First-principles data

clean Si(100)-p(2×2) asymmetric-dimer surface after addition of 10.2 Cl/nm², one impact of a neutral 15 eV Ar atom, at normal incidence onto a 0 K slab, aimed 0.1 Å from the highest Si, flight line 1.85 Å from Cl (height 1.0 Å above the top) and 0.10 Å from Si (at the top)
functional: DFT (r2SCAN)
remark: not checked against measurements; one trajectory, not a mean
net energy change of the relaxed slab plus any departed species at rest, relative to the pristine slab and the free projectile: 2.49 eV